First-principles data

Within HISS, an O vacancy complexed with NH near the o-HfO2(100)/a-SiO2 heterointerface (0.7 Å deep in the o-phase HfO2, relative to interface 1) (remark: one site in one model; a metastable level in HSE06; the same calculation in HSE06 missed its lab check) is found to have an ε(+1/0) − E_VBM (orthorhombic HfO2) of 2.66 eV.